1. ordered Sn0.75Ge0.25S2, isolated sheet, uniaxially strained by +2% along a shortest lattice vector: PBE E(ε) − E(0) 3.050 meV per atom, uniaxial stress (tension positive) 1.225 N/m
2. CuS (space group P42/mmc): PBE lattice parameter a 3.500 Å, unit-cell edge length c 5.998 Å, density 4.320 g/cm³, ⟨d_NN⟩ 2.305 Å, minimum distance from Cu to its nearest neighbors 2.305 Å, longest center-to-vertex distance in the Cu coordination polyhedron 2.305 Å; vs expt.: CuS (covellite, P63/mmc): density = 4.681 g/cm³
3. ordered GeS0.25Se0.625Te0.125 (space group Pm, no. 6), +2% uniaxial strain parallel to [100]: HSE06@PBE theoretical minimum direct band gap 1.235 eV
4. TaW (space group Cmmm, no. 65), -1.5% uniaxial strain parallel to [100]: PET-OMAD-S (machine-learned potential) (remark: without LO-TO splitting) highest-frequency Γ mode without LO–TO splitting 197 cm^-1
5. ordered K1.5Li1.5Bi (space group P-6m2, no. 187): PBEsol average volume per atom 33.4 Å3/atom
6. aluminum phosphate (space group I-4, no. 82), under biaxial strain of +1% in the (001) plane: GW (G0W0@PBE) theoretical energy gap 9.01 eV; vs expt.: unstrained AlPO4 (phase not stated): optical gap = 8.1 eV
7. barium aluminum tantalate (space group Fm-3m, no. 225), relaxed from Fm-3m: PBEsol average volume per atom 12.5 Å3/atom
8. MnFePtCo (space group P4mm): PBE formation enthalpy -0.13 eV per atom
9. IrRh (space group P4/mmm), -2.25% biaxial strain in the (001) plane, other dimensions held: vdW-DF-cx theoretical energy gap 0.00 eV
10. KLaO6Ti2 (space group Fm-3m, no. 225): PBEsol (remark: without LO-TO splitting) highest-frequency Γ mode without LO–TO splitting 836 cm^-1
11. CaPbTi2O6 (space group P4mm), at 7.5 GPa: PBE average volume per atom 11.8 Å3/atom
12. O8Sn3Zn2 (space group P63mc, no. 186), under biaxial strain of -1% in the (0001) plane: PBEsol theoretical energy gap 1.42 eV
13. δ-molybdenum mononitride (space group P63mc, no. 186): WC (remark: doubtful: it includes the strain energy of another functional's geometry) formation enthalpy -0.62 eV per atom; vs expt.: MoN (phase not stated): formation enthalpy = -17 kcal/mol
14. S4SnV (space group P-3m1, no. 164), -2% uniaxial strain parallel to [1-100]: PBE+D3(BJ) maximum local spin moment 1.101 Bohr magnetons, E(ε) − E(0) 3.051 meV per atom, σ_uniaxial (tensile > 0) -2.461 GPa
15. Zr2SnPtS8, sheet: revPBE ionization potential 6.31 eV
16. CNb2Sb MAX phase: PBEsol average volume per atom 15.5 Å3/atom
17. NaSe2V (space group R-3m, no. 166): LDA average volume per atom 19.7 Å3/atom
18. FeO4Ti (space group C222, no. 21), +1.5% uniaxial strain parallel to [110]: PBE net magnetization 0.00 μB/atom
19. LiZn (space group Cmmm, no. 65): PBE (remark: doubtful: it includes the strain energy of another functional's geometry) energy relative to the ordered Fd-3m structure 61.78 meV per atom
20. rhombohedral lanthanum gallate, initial space group R3c: PBE density 7.024 g/cm³, ⟨d_NN⟩ 2.084 Å, lattice parameter a 5.590 Å, unit-cell edge length c 13.45 Å, minimum distance from Ga to any other atom 2.002 Å; vs expt.: a = 5.579, c = 13.54 Å (high-temperature, LaAlO3 type, high-temperature phase, hexagonal axes); LaGaO3 (perovskite, Pnma): density = 7.208 g/cm³ (from unit-cell volume)
21. LaCoO3 (space group Imma): PBE longest center-to-vertex distance in the La coordination polyhedron 2.516 Å
22. Re3FeSi4 (space group R3): PBE average volume per atom 13.2 Å3/atom
23. ordered Zn3Mo0.5W0.5N4 (space group Pm, no. 6), under biaxial strain of +1.5% in the (010) plane: HSE06@PBE theoretical energy gap 3.66 eV
24. AlC6Ta8Ti (space group P-6m2, no. 187), under biaxial strain of -1.2% in the (0001) plane: MACE-MPA-0 (machine-learned potential) E(ε) − E(0) 6.069 meV per atom, average in-plane stress (tensile positive) -6.442 GPa